HSE06 run on β-silicon nitride, substitutional titanium on the silicon site complexed with a nitrogen-site vacancy, charge -2, spin 1/2, on the N site with 3 Si at a mean 1.74 Å, about Cs symmetry, nucleus: Si with 3 N at 1.78 to 1.81 Å, 2.57 Å from the atom with the most spin, mean of 2 alike finished: net spin within the atom's Voronoi cell = 0.022 electrons, PAW-sphere s spin population of the atom = -0.008 electrons, PAW-sphere p spin population of the atom = -0.003 electrons, d-orbital spin population in the atom's PAW sphere = 0.004 electrons
HSE06 run on 3C-SiC (F-43m), vacancy of Si, 3C polytype, charge -1, spin 3/2, about Td symmetry, nucleus: Si with 4 C at 1.88 to 1.89 Å, 4.65 Å from the atom with the most spin, mean of 12 alike finished: net spin within the atom's Voronoi cell = 0.004 electrons, PAW-sphere p spin population of the atom = 0.002 electrons, d-orbital spin population in the atom's PAW sphere = 0.001 electrons
HSE06 run on diamond cubic silicon (Fd3̄m, no. 227), manganese interstitial defect, charge +1, spin 2, about C3v symmetry, nucleus: Mn with 10 Si at 2.40 to 2.78 Å, part of the defect and with the most spin finished: net spin within the atom's Voronoi cell = 3.756 electrons, PAW-sphere s spin population of the atom = 0.024 electrons, PAW-sphere p spin population of the atom = 0.025 electrons, d-orbital spin population in the atom's PAW sphere = 3.614 electrons
HSE06 run on monoclinic HfO2 (P21/c), C on O's site next to a vacancy of O, charge -1, spin 1/2, on the O site with 4 Hf at a mean 2.20 Å and the O site with 3 Hf at a mean 2.08 Å, about C1 symmetry, nucleus: Hf with 5 O at 2.06 to 2.30 Å and 1 C at 2.09 Å, 3.43 Å from the atom with the most spin finished: net spin within the atom's Voronoi cell = 0.150 electrons, PAW-sphere s spin population of the atom = 0.001 electrons, PAW-sphere p spin population of the atom = 0.003 electrons, d-orbital spin population in the atom's PAW sphere = 0.071 electrons
HSE06 run on alpha-quartz silica (P3₂21, no. 154), substitutional iron on the silicon site, charge +1, spin 3/2, about C2 symmetry, nucleus: Si with 4 O at 1.60 to 1.69 Å, 3.13 Å from the atom with the most spin, mean of 2 alike finished: net spin within the atom's Voronoi cell = 0.008 electrons, PAW-sphere s spin population of the atom = 0.002 electrons, PAW-sphere p spin population of the atom = 0.004 electrons, d-orbital spin population in the atom's PAW sphere = 0.002 electrons
r2SCAN on HSE06 geometries run on zinc-blende SiGe (F-43m), interstitial F, an ordered alloy, charge 0, spin 1/2, about Cs symmetry, nucleus: F with 1 Si at 1.64 Å, part of the defect, 2.2 Å from the atom with the most spin (remark: this charge is never the stable one) finished: net spin within the atom's Voronoi cell = 0.037 electrons
PBEsol on HSE06 geometries run on wurtzite GaN (P63mc), Fe on Ga's site, charge 0, spin 5/2, about C3v symmetry, nucleus: Fe with 4 N at 1.96 to 1.97 Å, part of the defect and with the most spin finished: net spin within the atom's Voronoi cell = 3.829 electrons
r2SCAN on HSE06 geometries run on Si2N2O (Cmc21), C on N's site next to a vacancy of N, charge -1, spin 1/2, about C1 symmetry, nucleus: Si with 1 O at 1.64 Å and 2 N at 1.72 to 1.75 Å, with the most spin finished: net spin within the atom's Voronoi cell = 0.419 electrons
HSE06 run on monoclinic HZO (Pc, no. 7), substitutional fluorine on the oxygen site, polar orthorhombic phase, Hf and Zr in alternate (001) planes, charge 0, spin 1/2, on the O site with 1 Hf and 2 Zr at a mean 2.11 Å, about C1 symmetry, nucleus: Hf with 7 O at 2.04 to 2.27 Å, 3.49 Å from the atom with the most spin finished: net spin within the atom's Voronoi cell = 0.006 electrons, d-orbital spin population in the atom's PAW sphere = 0.006 electrons